DFT results

We ran rev-vdW-DF2//r²SCAN+rVV10 on the reaction Mo(CO)6 → MoC6O6* (in which the surface's Si-O bond parts) on dried a-SiO2 substrate with strained Si exposed at the surface and free OH at 1.4 groups/nm² (1.45 nm² periodic slab model) (remark: not checked against measurements; one patch of a glass that a learned potential made; the slab has a lower form) and found that its reaction energy with the products still adsorbed, referenced to the separated reactants is -0.07 eV.
We ran r²SCAN+rVV10 on a structurally rearranged, initially clean (001) face of monoclinic HfO2 with 5.7 oxygen atoms per square nanometer each replaced by 2 F (in-plane supercell area: 1.05 nm2) (remark: from a provisional projection) and found that its initial mean ICOHP of intact Hf–O backbonds, surface Hf later bonded to 2 added F is -4.90 eV and its final-state average ICOHP of the unbroken back bonds to O of surface Hf atoms having 2 added F neighbors is -4.99 eV.
When a Zn atom (bonded to 5 O; 3.70 Å from the defect) at interstitial H (charge +1; as a hydroxyl; nearest metals Zn at 2.4 Å, Ga at 2.6 Å, Ga at 2.6 Å, In at 3.1 Å and Zn at 3.2 Å) in a-InGaZnO4 (low density, 5.53 g/cc) is calculated with r²SCAN (remark: such values missed their lab check; a learned potential made the glass), the ⁶⁷Zn C_Q is -20.6 MHz and the EFG tensor asymmetry is 0.59.
When the reaction Ru(acac)3(g) + 33/17 BH3(g) → Ru(s) + 33/17 BH2OC(CH3)(CHC(CH3)(O))(g) + 15/17 CH3CHO(g) + 1.456 C2H4(g) + 0.6176 CO2(g) (acac: acetylacetonate) is calculated with ωB97M(2) with measured sublimation enthalpies (remark: the same calculation in ωB97M-V missed its lab check), the ΔH_rxn(298 K) is -3.19 eV.
We ran HSE on a pair made of an In-for-Ga substitution and a missing Ga atom in β-gallium(III) oxide (space group C2/m) (lowest-energy structure taken separately for each charge) (remark: not checked against measurements) and found that its (-/2-) CTL above the VBM is 2.04 eV, its linear pressure coefficient of ε(-1/-2) − E_VBM is 15 meV/GPa and its pressure derivative of the (-1/-2) level depth below the conduction-band minimum is 31 meV/GPa.
When tetragonal (P42/nmc) Hf0.5Zr0.5O2 with Ba on 3.12% of the cation sites and compensating vacancies on 1.56% of the O sites (clamped to the polar phase's (001) plane at +3% biaxial strain, in its own lowest orientation, one quasi-random Zr16Hf15BaO63 cell) is calculated with r²SCAN+rVV10 (remark: the tetragonal cell is distorted, and is tetragonal only on average), the mean Z* of Ba is 2.78 e, the mean Z* of Hf is 5.21 e, the mean Z* of Zr is 5.28 e and the mean Z* of O is -2.62 e.
We ran LAK on r²SCAN geometries on a Ga atom (bonded to 4 O; 3.76 Å from the defect) at interstitial H (charge -1; as a hydroxyl; nearest metals In at 2.5 Å, In at 2.6 Å, In at 2.6 Å, Ga at 2.9 Å and In at 3.0 Å) in amorphous InGaZnO_x (In/Ga/Zn molar ratio 1/2/1) (remark: such values missed their lab check; a learned potential made the glass; it may ionize in a larger cell; metals trap two of the electrons, and in HSE06 such forms are almost never as stable as charge +1; includes a lasting rearrangement of the glass) and found that its nuclear quadrupole coupling constant C_Q of ⁷¹Ga is -12.1 MHz.
When the reaction Ge2H6(g) + Cl* → GeH3* + GeH3Cl(g) (exchange with a surface group; the two bonds swap partners) at a surface Ge atom next to Ge on Cl-covered Si(001)-2×1 (2.36 nm² cell) is calculated with rev-vdW-DF2//r²SCAN+rVV10 (remark: not checked against measurements), the adsorption energy before reaction (negative if bound) is -0.22 eV, the energy change on going from the separated reactants to the separated products is -0.30 eV and the reaction energy excluding product desorption (separated reactants to adsorbed products) is -0.15 eV.
When the reaction AsH3(g) → AsH2* + H* (dissociative adsorption) at two neighbouring rebonded atoms at a step's foot (bare Si and bare Si) on otherwise hydrogen-covered silicon (001)-(2×1) surface with SB steps in the rebonded configuration (4.73 nm² simulation cell) is calculated with r²SCAN+rVV10 (remark: not checked against measurements), the adsorption energy before reaction (negative if bound) is -0.66 eV and the energy of the product relative to the separated reactants is -2.72 eV.
We ran rev-vdW-DF2 on the (110) face of zirconium disilicide (ZrSi2) (space group Cmcm) (outer planes as cut: Zr/Zr/Si/Si at depths of 0.0/0.8/1.3/2.0 Å, axes: 3.7 × 14.8 × 3.7 Å) (remark: not checked against measurements) and found that its work function Φ is 3.6 eV. Experiment gives ZrSi2 (Cmcm) a work function of 3.8 eV (298 K).
We ran optB88-vdW//rev-vdW-DF2 on the reaction AlClI3* → AlClI2* + I* on Al-terminated Al3Ta(110) (remark: the same calculation in rev-vdW-DF2 missed its lab check; a bond is so stretched that an adsorbate may be little more than its pieces) and found that its barrier height from the adsorbed reactant to the transition state is 0.02 eV.
We ran r²SCAN+rVV10 on bis(ethylbenzene)molybdenum adsorbed on a full inhibitor layer of 3-hexyne (bound by hexyne → C6H9* + ½ H2; 3.4 per nm²), less one molecule per cell, on bare W(110) (1.48 nm² cell) (remark: not checked against measurements; a structure isn't fully relaxed) and found that its molecular adsorption energy, E(surface + molecule) − E(surface) − E(molecule) is -1.06 eV.
When gaseous LaHEt2 (name: diethylhydridolanthanum) is calculated with ωB97M-V without VV10//ωB97X-D3(BJ), the molecular dipole moment is 3.35 D.
We ran LDA on antipolar orthorhombic (Pbca) HfO2 with Yb on 6.25% of the cation sites and compensating vacancies on 1.56% of the O sites (stress-free, one quasi-random Hf30Yb2O63 cell) (remark: not checked against measurements) and found that its relative energy (polar Pca2_1 phase = 0) is -14.2 meV per formula unit.